Computed values

compound; symmetry; system; method; remark; result
Ti4MnCu; P4/mmm, #123; neutral Cu on the Mn site (Cu_Mn), simulation box of 24 atoms; r2SCAN; doubtful: a missing or small moment may come from starting with too little spin, or none; electronic density of states near the Fermi level (within about 0.4 eV) 1.045 states/eV per atom
HfPt6Ag; P4/mmm; neutral Ag-on-Pt antisite (next to 2 Ag, 2 Hf and 8 Pt), 32-atom cell; r2SCAN; -; electronic density of states near the Fermi level (within about 0.4 eV) 0.702 states/eV per atom
Lu3NiGa2In2Ge; Amm2, #38; -; PBEsol; -; "electronic density of states near the Fermi level (within about 0.4 eV) 0.390 states/eV per atom; ΔE_mix vs. P-62m Lu3NiGa2Ge3 and P-62m Lu3NiGa2In3 9.433 meV/atom"
LaPd6Sb; P4/mmm; -; rSCAN; -; electronic density of states near the Fermi level (within about 0.4 eV) 0.358 states/eV per atom
ordered Ta1.5Nb0.5CoSi2; C2, #5; -; r2SCAN; -; "electronic density of states near the Fermi level (within about 0.4 eV) 0.554 states/eV per atom; G_Hill 144.8 GPa; VRH-averaged elastic modulus E 360.7 GPa; ΔE_mix vs. Immm Nb2CoSi2 and Immm Ta2CoSi2 -0.830 meV/atom; Voigt-Reuss-Hill Poisson ratio ν_VRH 0.245; polycrystalline P-wave velocity 6.434 km/s"
La2PdAgSb4; P-4m2, #115; Au substituting for Pd (Au_Pd), site fraction 1/4; LAK; -; electronic density of states near the Fermi level (within about 0.4 eV) 0.455 states/eV per atom
Sr2Pd3Au3Ga2; C2/m, #12; -; PBEsol; -; electronic density of states near the Fermi level (within about 0.4 eV) 0.383 states/eV per atom
Hf6NbC4N3; Cm, #8; neutral missing Hf atom (V_Hf) (site 4 of 6), simulation box of 42 atoms; HSE06; -; electronic density of states near the Fermi level (within about 0.4 eV) 0.200 states/eV per atom
Y2Ni4GaGe3; P-4m2, #115; -; r2SCAN; -; electronic density of states near the Fermi level (within about 0.4 eV) 0.571 states/eV per atom
1T-SiTe2; -; -; vdW-DF3-opt1; doubtful; electronic density of states near the Fermi level (within about 0.4 eV) 0.441 states/eV per atom
MgMnPd6; I4mm, #107; neutral Mn on the Mg site (Mn_Mg), simulation box of 32 atoms; HSE06; doubtful: the cells may be in different spin or electronic states, so their differences needn't come from the stated change; "electronic density of states near the Fermi level (within about 0.4 eV) 0.431 states/eV per atom; spin polarization around the Fermi energy -37.19 %; total magnetic moment per cell 27.1 μ_B"
Mg4Nb4Fe3RuNi4; P-43m, #215; -; PBEsol; -; "electronic density of states near the Fermi level (within about 0.4 eV) 0.818 states/eV per atom; ΔE_mix vs. F-43m MgNbRuNi and F-43m MgNbFeNi 2.665 meV/atom"